Calculated properties

InGaZnO4 (amorphous), O atom (neighbours Zn at 1.89 Å (which has 4 O), Zn at 1.94 Å (3 O), In at 2.05 Å (4 O), Zn at 2.33 Å (5 O); 3.89 Å from the defect) at an O vacancy holding one H (charge -1; as H on metal; the missing O was bonded to 1 In and 3 Zn; nearest metals In at 1.4 Å, Zn at 2.2 Å, Zn at 2.4 Å, Zn at 3.0 Å and In at 3.2 Å) by r2SCAN (remark: not checked against measurements; a learned potential made the glass; metals trap two of the electrons, and in HSE06 such forms are almost never as stable as charge +1; includes a lasting rearrangement of the glass; without the cell's charged background, about 0.2 eV higher per unit of positive charge; with the core hole its sign may differ) -> initial-state ΔBE(O 1s) vs. the O mean in the defect-free film -0.67 eV, initial-state contribution to the O 1s binding energy shift, referenced to the same atom with no defect present -0.78 eV
a-GaZnO (Ga:Zn = 2:1), O atom (bonded to 2 Ga and 1 Zn; 3.31 Å from the defect) at an O vacancy holding one H (charge +1; as H on metal; the missing O was bonded to 3 Ga; nearest metals Ga at 1.8 Å, Ga at 2.0 Å, Ga at 2.3 Å, Ga at 3.3 Å and Zn at 3.4 Å) by r2SCAN (remark: not checked against measurements; a learned potential made the glass; without the cell's charged background, about 0.2 eV higher per unit of positive charge; with the core hole its sign may differ) -> initial-state ΔBE(O 1s) vs. the O mean in the defect-free film 0.13 eV, initial-state contribution to the O 1s binding energy shift, referenced to the same atom with no defect present 0.02 eV